Relaxed structures from a DFT study of interstitial F at the Si core of the 30° Shockley partial in SiC (F-43m)

They can include metastable forms and reference structures, such as a clean host or a free molecule. Learned potentials proposed many of the starting structures, and made any amorphous part.

The defect in the perfect supercell (C288FSi288, net moment 1 μB), relaxed in r2SCAN:
577
Lattice="16.0065 -15.0911 0 16.0065 15.0911 0 0 0 12.3218" pbc="T T T"
C 8.891 -8.175 -0.001
Si 7.114 -5.031 -0.001
C 28.441 -3.178 0.001
C 7.113 -3.144 -0.001
Si 3.557 -2.515 0
C 3.555 -0.629 -0.001
C 16.005 1.883 0
Si 12.45 2.508 0.001
C 12.45 4.396 0.005
C 17.784 4.4 0.003
Si 14.231 5.022 0.008
Si 19.563 5.03 0.001
C 14.232 6.911 0.016
C 19.564 6.916 0.003
Si 16.014 7.542 0.011
Si 21.342 7.546 0.001
C 16.015 9.429 0.013
C 21.343 9.432 0.001
Si 17.793 10.06 0.005
C 17.785 11.946 0.002
Si 14.224 12.568 0.001
Si 16.003 15.087 -0.001
Si 10.7 7.426 0.052
Si 12.607 10.034 0.118
C 10.93 9.233 0.448
Si 15.114 -12.58 1.538
C 15.114 -10.693 1.537
C 20.452 -10.69 1.537
Si 11.557 -10.063 1.537
Si 16.893 -10.063 1.537
C 11.558 -8.177 1.538
C 16.894 -8.177 1.536
C 22.235 -8.174 1.535
Si 8.002 -7.545 1.539
Si 13.336 -7.548 1.537
Si 18.672 -7.547 1.534
C 8.002 -5.659 1.539
C 13.335 -5.662 1.536
C 18.671 -5.661 1.532
C 24.032 -5.663 1.529
Si 9.78 -5.032 1.538
Si 15.112 -5.034 1.535
Si 20.448 -5.03 1.528
C 25.793 -3.176 1.517
C 4.447 -3.144 1.54
C 9.779 -3.146 1.538
C 15.113 -3.147 1.535
C 20.448 -3.144 1.528
Si 6.225 -2.515 1.539
Si 11.557 -2.518 1.537
Si 16.89 -2.517 1.533
Si 22.224 -2.513 1.524
Si 27.566 -2.529 1.54
C 0.888 -0.63 1.54
C 6.223 -0.629 1.539
C 11.558 -0.632 1.538
C 16.892 -0.631 1.535
C 22.226 -0.628 1.527
C 27.562 -0.641 1.534
Si 2.667 0 1.539
Si 8.002 -0.002 1.538
Si 13.337 -0.006 1.538
Si 18.669 0 1.532
Si 24.003 0.002 1.526
Si 29.341 -0.006 1.539
C 2.666 1.886 1.538
C 8.002 1.885 1.538
C 13.338 1.881 1.541
C 18.671 1.886 1.537
C 24.005 1.888 1.533
C 29.341 1.88 1.537
Si 4.444 2.515 1.538
Si 9.78 2.509 1.54
Si 15.117 2.509 1.541
Si 20.448 2.517 1.535
Si 25.784 2.514 1.535
C 9.784 4.398 1.541
C 15.118 4.396 1.548
C 20.45 4.403 1.539
C 25.785 4.4 1.537
Si 6.224 5.03 1.538
Si 16.897 5.027 1.545
Si 22.229 5.033 1.538
C 22.23 6.918 1.54
Si 8.007 7.541 1.54
Si 18.678 7.545 1.545
C 18.68 9.432 1.546
Si 20.457 10.062 1.542
C 15.123 11.942 1.546
Si 16.9 12.577 1.543
Si 11.573 4.996 1.564
C 11.594 6.876 1.597
C 16.9 6.914 1.55
Si 13.374 7.521 1.58
C 13.434 9.406 1.635
Si 15.177 10.057 1.582
Si 25.803 -5.055 1.72
C 16.004 -13.208 3.079
Si 17.783 -12.578 3.078
C 12.446 -10.693 3.078
C 17.783 -10.691 3.077
Si 14.225 -10.064 3.077
Si 19.562 -10.062 3.077
C 8.89 -8.175 3.079
C 14.225 -8.178 3.077
C 19.562 -8.175 3.075
Si 10.669 -7.547 3.078
Si 16.003 -7.548 3.075
Si 21.34 -7.547 3.074
C 10.668 -5.661 3.078
C 16.001 -5.662 3.074
C 21.34 -5.66 3.067
Si 7.115 -5.03 3.08
Si 12.446 -5.033 3.076
Si 17.779 -5.032 3.071
Si 23.117 -5.028 3.069
C 28.459 -3.155 3.086
C 7.113 -3.144 3.079
C 12.446 -3.147 3.077
C 17.779 -3.146 3.071
C 23.115 -3.144 3.062
Si 3.56 -2.514 3.082
Si 8.891 -2.517 3.079
Si 14.224 -2.519 3.075
Si 19.556 -2.514 3.067
Si 24.893 -2.519 3.059
C 3.556 -0.628 3.08
C 8.891 -0.63 3.079
C 14.225 -0.633 3.078
C 19.557 -0.628 3.071
C 24.895 -0.633 3.063
C 30.232 -0.634 3.08
Si 5.335 0 3.079
Si 10.669 -0.005 3.079
Si 16.003 -0.004 3.076
Si 21.334 0.002 3.067
Si 26.674 -0.004 3.073
C 5.334 1.886 3.078
C 10.671 1.882 3.08
C 16.004 1.883 3.081
C 21.337 1.888 3.073
C 26.674 1.882 3.075
Si 7.113 2.514 3.079
Si 12.453 2.499 3.087
Si 17.782 2.513 3.079
Si 23.115 2.519 3.071
Si 28.452 2.511 3.077
C 7.114 4.401 3.078
C 12.459 4.38 3.099
C 17.785 4.4 3.084
C 23.116 4.404 3.076
Si 8.893 5.024 3.082
Si 14.238 5.014 3.097
Si 19.563 5.031 3.081
Si 24.896 5.03 3.077
C 8.899 6.913 3.083
C 14.249 6.898 3.112
C 19.564 6.917 3.084
Si 10.684 7.522 3.124
Si 16.024 7.538 3.1
Si 21.342 7.548 3.081
C 16.044 9.426 3.114
C 21.344 9.433 3.082
Si 12.481 10.051 3.134
Si 17.808 10.06 3.096
C 17.79 11.946 3.084
Si 14.232 12.572 3.086
Si 16.005 15.089 3.08
C 10.703 9.407 3.189
Si 15.114 -12.579 4.619
C 15.114 -10.693 4.618
C 20.451 -10.69 4.617
Si 11.557 -10.063 4.618
Si 16.892 -10.063 4.617
C 11.557 -8.177 4.618
C 16.892 -8.177 4.615
C 22.23 -8.175 4.615
Si 8.002 -7.545 4.619
Si 13.335 -7.548 4.617
Si 18.669 -7.547 4.614
C 8.003 -5.659 4.62
C 13.334 -5.662 4.616
C 18.666 -5.661 4.609
C 24.006 -5.658 4.609
Si 9.78 -5.032 4.619
Si 15.111 -5.034 4.614
Si 20.442 -5.029 4.606
C 4.448 -3.144 4.622
C 9.78 -3.146 4.619
C 15.111 -3.147 4.614
C 20.443 -3.143 4.605
C 25.782 -3.144 4.603
Si 6.225 -2.515 4.62
Si 11.558 -2.519 4.618
Si 16.888 -2.517 4.612
Si 22.218 -2.51 4.599
Si 27.563 -2.517 4.621
C 0.888 -0.631 4.621
C 6.223 -0.629 4.619
C 11.558 -0.633 4.619
C 16.89 -0.631 4.615
C 22.223 -0.625 4.604
C 27.562 -0.632 4.615
Si 2.666 -0.001 4.62
Si 8.002 -0.002 4.619
Si 13.338 -0.008 4.62
Si 18.667 0 4.611
Si 24 0.006 4.602
Si 29.342 -0.003 4.619
C 2.666 1.885 4.619
C 8.002 1.885 4.619
C 13.34 1.876 4.626
C 18.67 1.886 4.617
C 24.004 1.891 4.609
C 29.342 1.883 4.618
Si 4.444 2.514 4.619
Si 9.781 2.51 4.62
Si 15.118 2.506 4.625
Si 20.447 2.518 4.613
Si 25.783 2.515 4.614
C 9.784 4.396 4.622
C 15.123 4.391 4.634
C 20.45 4.404 4.619
C 25.785 4.401 4.617
Si 6.222 5.029 4.617
Si 11.566 5.014 4.636
Si 16.9 5.025 4.629
Si 22.228 5.035 4.616
C 11.574 6.898 4.649
C 16.905 6.911 4.637
C 22.23 6.92 4.62
Si 8 7.545 4.62
Si 13.351 7.534 4.646
Si 18.681 7.544 4.63
C 18.688 9.431 4.634
Si 15.135 10.056 4.643
Si 20.46 10.061 4.626
C 15.121 11.942 4.626
Si 16.898 12.575 4.624
Si 25.785 -5.03 4.657
C 13.361 9.421 4.66
C 21.325 -5.658 6.144
Si 17.773 -5.032 6.149
Si 23.098 -5.027 6.134
C 17.774 -3.146 6.15
C 23.106 -3.138 6.137
Si 19.549 -2.514 6.143
Si 24.884 -2.499 6.127
C 19.555 -0.627 6.149
C 24.886 -0.616 6.14
Si 21.331 0.008 6.143
Si 23.112 2.527 6.146
C 16.004 -13.208 6.159
Si 17.782 -12.578 6.159
C 12.446 -10.691 6.158
C 17.782 -10.692 6.157
Si 14.225 -10.064 6.158
Si 19.559 -10.062 6.157
C 8.891 -8.173 6.159
C 14.224 -8.177 6.157
C 19.558 -8.176 6.154
Si 10.669 -7.547 6.158
Si 16.002 -7.549 6.156
Si 21.335 -7.544 6.153
C 10.669 -5.661 6.159
C 15.998 -5.662 6.153
Si 7.116 -5.03 6.162
Si 12.447 -5.033 6.157
C 7.114 -3.144 6.16
C 12.447 -3.147 6.158
C 28.454 -3.148 6.161
Si 3.557 -2.516 6.162
Si 8.892 -2.517 6.159
Si 14.225 -2.52 6.157
C 3.555 -0.63 6.16
C 8.891 -0.63 6.159
C 14.226 -0.635 6.16
C 30.231 -0.632 6.16
Si 5.334 -0.001 6.16
Si 10.67 -0.004 6.159
Si 16.004 -0.005 6.158
Si 26.669 0.001 6.152
C 5.333 1.886 6.159
C 10.671 1.882 6.161
C 16.006 1.881 6.163
C 21.335 1.892 6.151
C 26.672 1.887 6.155
Si 7.112 2.514 6.159
Si 12.451 2.506 6.166
Si 17.784 2.512 6.16
Si 28.452 2.514 6.158
C 7.113 4.401 6.158
C 12.454 4.391 6.173
C 17.787 4.398 6.167
C 23.116 4.41 6.154
Si 8.892 5.027 6.16
Si 14.232 5.022 6.173
Si 19.564 5.029 6.163
Si 24.896 5.033 6.157
C 8.893 6.915 6.158
C 14.234 6.909 6.183
C 19.567 6.915 6.168
Si 10.672 7.537 6.174
Si 16.013 7.54 6.176
Si 21.344 7.546 6.163
C 10.675 9.426 6.162
C 16.016 9.427 6.18
C 21.346 9.432 6.165
Si 12.455 10.058 6.182
Si 17.793 10.059 6.171
C 17.786 11.945 6.165
Si 14.227 12.572 6.163
Si 16.004 15.089 6.16
Si 25.763 -5.015 7.638
Si 15.114 -12.578 7.698
C 15.114 -10.693 7.698
C 20.449 -10.691 7.697
Si 11.558 -10.061 7.698
Si 16.892 -10.064 7.697
C 11.558 -8.175 7.699
C 16.89 -8.178 7.696
C 22.223 -8.175 7.694
Si 8.003 -7.545 7.7
Si 13.336 -7.548 7.698
Si 18.666 -7.548 7.694
Si 23.997 -7.546 7.687
C 8.004 -5.659 7.701
C 13.335 -5.662 7.698
C 18.655 -5.662 7.687
C 23.985 -5.659 7.667
Si 9.781 -5.032 7.7
Si 15.113 -5.034 7.696
Si 20.422 -5.027 7.676
C 4.446 -3.145 7.702
C 9.78 -3.146 7.699
C 15.113 -3.148 7.697
C 20.432 -3.142 7.68
C 25.771 -3.123 7.657
Si 6.224 -2.516 7.701
Si 11.558 -2.518 7.698
Si 16.89 -2.518 7.694
Si 22.201 -2.5 7.669
Si 27.555 -2.51 7.688
C 0.886 -0.631 7.701
C 6.223 -0.629 7.7
C 11.559 -0.632 7.699
C 16.892 -0.632 7.697
C 22.217 -0.616 7.679
C 27.559 -0.626 7.695
Si 2.665 -0.001 7.7
Si 8.001 -0.002 7.699
Si 13.338 -0.006 7.7
Si 18.669 -0.001 7.694
Si 23.988 0.036 7.667
Si 29.34 -0.001 7.699
C 2.665 1.884 7.699
C 8.001 1.885 7.699
C 13.339 1.88 7.704
C 18.672 1.885 7.699
C 23.998 1.911 7.683
C 29.342 1.885 7.698
Si 4.443 2.514 7.698
Si 9.78 2.512 7.7
Si 15.117 2.509 7.704
Si 20.449 2.517 7.696
Si 25.783 2.522 7.694
C 9.781 4.399 7.701
C 15.12 4.396 7.711
C 20.452 4.402 7.701
C 25.786 4.406 7.697
Si 6.22 5.029 7.697
Si 11.56 5.025 7.707
Si 16.898 5.026 7.708
Si 22.23 5.033 7.698
C 11.56 6.912 7.715
C 16.899 6.912 7.713
C 22.232 6.918 7.702
Si 13.338 7.542 7.72
Si 18.677 7.544 7.708
C 13.338 9.429 7.726
C 18.677 9.43 7.71
Si 15.118 10.058 7.714
Si 20.455 10.06 7.705
C 15.114 11.944 7.705
Si 16.894 12.574 7.704
Si 24.842 -2.426 9.149
C 16.003 -13.208 9.239
Si 17.781 -12.579 9.239
C 12.447 -10.69 9.239
C 17.781 -10.693 9.238
Si 14.226 -10.063 9.239
Si 19.559 -10.063 9.237
C 8.891 -8.174 9.24
C 14.225 -8.177 9.238
C 19.556 -8.177 9.235
Si 10.67 -7.547 9.239
Si 16.003 -7.548 9.237
Si 21.331 -7.548 9.231
C 10.67 -5.661 9.239
C 16.001 -5.662 9.237
C 21.299 -5.659 9.213
Si 7.115 -5.031 9.241
Si 12.447 -5.033 9.238
Si 17.777 -5.033 9.234
Si 23.051 -5.015 9.177
C 7.113 -3.144 9.241
C 12.447 -3.147 9.238
C 17.778 -3.147 9.234
C 23.084 -3.123 9.201
C 28.444 -3.146 9.236
Si 3.556 -2.516 9.242
Si 8.891 -2.517 9.239
Si 14.225 -2.519 9.238
Si 19.555 -2.515 9.229
C 3.554 -0.63 9.241
C 8.891 -0.63 9.239
C 14.226 -0.633 9.239
C 19.558 -0.629 9.233
C 24.871 -0.567 9.196
C 30.229 -0.633 9.24
Si 5.333 -0.001 9.24
Si 10.67 -0.003 9.239
Si 16.005 -0.004 9.238
Si 21.335 0.003 9.228
Si 26.669 0.011 9.229
C 5.333 1.885 9.239
C 10.67 1.883 9.24
C 16.006 1.882 9.243
C 21.338 1.889 9.235
C 26.674 1.893 9.236
Si 7.112 2.514 9.239
Si 12.449 2.509 9.243
Si 17.784 2.512 9.241
Si 23.116 2.523 9.233
Si 28.453 2.515 9.238
C 7.111 4.401 9.238
C 12.45 4.397 9.247
C 17.786 4.399 9.246
C 23.117 4.407 9.239
Si 8.889 5.027 9.237
Si 14.23 5.025 9.25
Si 19.564 5.029 9.243
Si 24.897 5.032 9.239
C 8.886 6.918 9.232
C 19.565 6.916 9.246
Si 10.658 7.547 9.241
Si 21.343 7.546 9.243
C 10.657 9.432 9.162
C 21.344 9.432 9.244
Si 17.787 10.059 9.248
C 17.783 11.945 9.244
Si 14.223 12.574 9.242
Si 16.002 15.088 9.24
C 14.228 6.912 9.257
Si 16.008 7.541 9.252
C 16.006 9.428 9.254
Si 12.437 10.064 9.255
Si 25.488 -4.815 10.275
C 23.93 -5.656 10.72
C 25.715 -3.011 10.659
Si 15.114 -12.579 10.779
C 15.115 -10.693 10.779
C 20.45 -10.691 10.778
Si 11.558 -10.062 10.779
Si 16.893 -10.063 10.778
C 11.558 -8.176 10.78
C 16.892 -8.177 10.778
C 22.229 -8.173 10.773
Si 8.003 -7.545 10.781
Si 13.336 -7.548 10.779
Si 18.67 -7.548 10.777
Si 24.005 -7.542 10.764
C 8.003 -5.659 10.781
C 13.336 -5.662 10.778
C 18.667 -5.661 10.775
Si 9.781 -5.032 10.78
Si 15.113 -5.033 10.777
Si 20.442 -5.029 10.772
C 4.446 -3.144 10.782
C 9.78 -3.145 10.78
C 15.113 -3.147 10.777
C 20.443 -3.144 10.769
Si 6.224 -2.516 10.78
Si 11.558 -2.518 10.779
Si 16.891 -2.518 10.775
Si 22.215 -2.508 10.759
Si 27.544 -2.514 10.76
C 0.885 -0.632 10.781
C 6.223 -0.629 10.78
C 11.558 -0.632 10.779
C 16.893 -0.632 10.777
C 22.225 -0.624 10.769
C 27.56 -0.63 10.774
Si 2.665 -0.002 10.78
Si 8.001 -0.002 10.78
Si 13.337 -0.005 10.779
Si 18.67 -0.001 10.775
Si 23.999 0.013 10.767
Si 29.339 -0.002 10.777
C 2.665 1.884 10.779
C 8.001 1.885 10.779
C 13.338 1.882 10.782
C 18.672 1.885 10.779
C 24.004 1.895 10.775
C 29.342 1.884 10.779
Si 4.443 2.514 10.779
Si 9.779 2.511 10.779
Si 15.117 2.51 10.783
Si 20.45 2.516 10.777
Si 25.784 2.517 10.777
C 9.78 4.399 10.779
C 15.118 4.397 10.788
C 20.451 4.402 10.782
C 25.786 4.402 10.779
Si 6.221 5.03 10.775
Si 11.559 5.02 10.783
Si 16.897 5.027 10.786
Si 22.229 5.032 10.78
C 11.556 6.918 10.79
C 16.897 6.914 10.79
C 22.231 6.918 10.782
Si 13.341 7.538 10.797
Si 18.676 7.544 10.786
C 13.326 9.425 10.813
C 18.677 9.431 10.786
Si 15.121 10.059 10.793
Si 20.455 10.061 10.783
C 15.113 11.943 10.784
Si 16.894 12.574 10.783
F 26.331 -4.99 11.694
C 16.003 -13.209 12.32
Si 17.782 -12.578 12.319
C 12.447 -10.693 12.319
C 17.783 -10.692 12.319
Si 14.225 -10.064 12.319
Si 19.561 -10.062 12.318
C 14.225 -8.178 12.319
C 19.564 -8.175 12.316
Si 10.669 -7.547 12.32
Si 16.003 -7.548 12.318
Si 21.344 -7.544 12.315
C 10.669 -5.661 12.32
C 16.002 -5.662 12.317
C 21.345 -5.658 12.312
Si 12.447 -5.033 12.319
Si 17.78 -5.032 12.315
Si 23.122 -5.023 12.306
C 12.447 -3.147 12.318
C 17.779 -3.146 12.315
C 23.113 -3.143 12.301
Si 8.891 -2.517 12.32
Si 14.225 -2.519 12.317
Si 19.557 -2.516 12.311
Si 24.885 -2.512 12.286
C 8.891 -0.63 12.32
C 14.225 -0.633 12.319
C 19.559 -0.629 12.314
C 24.892 -0.628 12.309
C 30.227 -0.637 12.32
Si 5.334 -0.001 12.32
Si 10.669 -0.004 12.319
Si 16.004 -0.004 12.318
Si 21.337 0.002 12.312
Si 26.672 -0.005 12.315
C 5.334 1.886 12.319
C 10.67 1.884 12.32
C 21.338 1.888 12.316
C 26.674 1.883 12.317
Si 7.112 2.513 12.319
Si 17.783 2.513 12.32
Si 23.116 2.518 12.316
Si 28.453 2.512 12.319
C 7.112 4.402 12.318
C 23.117 4.404 12.32
Si 8.89 5.022 12.318
Si 24.897 5.031 12.32
C 8.896 6.921 12.316
